pristine Co(0001), surface Co atom (bonded to 9 Co, and to Cl of the adsorbate; 0.1 Å above the adsorbate-free surface's top heavy atom; one of 6 alike) beside intact adsorbed TiCl4, coverage 1.19 per nm²; RPBE ΔSCF on r2SCAN+rVV10 geometries (remark: its lab check passed, but had no case like this; its calibration, in a metal, may not carry over; about the mean of a spin-split line); Co 2p3/2 binding energy (referenced to the Fermi level, calibrated to one measured line): 778.06 eV